First-principles data

| Crystal | System | Theory | Remark | Result |
|---|---|---|---|---|
| amorphous In-Zn oxide (In:Zn = 5:1) | O atom (bonded to 4 In; to 3 In without the defect; 3.67 Å from the defect) at interstitial H (charge +1; as a hydroxyl; nearest metals Zn at 2.6 Å, In at 2.7 Å, Zn at 2.8 Å, In at 2.9 Å and In at 3.2 Å) | LAK on r²SCAN geometries | such values missed their lab check; a learned potential made the glass | quadrupole coupling C_Q of ¹⁷O 3.68 MHz |
| vacuum-separated HfO2 (110) slab containing 6 cation planes and constructed from the tetragonal structure (space group P42/nmc) | indexed with a = 3.6 Å, b = 3.6 Å, c = 5.2 Å, clean (2×1) slab, symmetry fixed | r²SCAN+rVV10 | the same calculation in HSE06 missed its lab check; keeps its phase only while its symmetry is held; the k-mesh can miss a band edge | ionisation energy (from the bulk band edge, mean of both faces) 8.30 eV |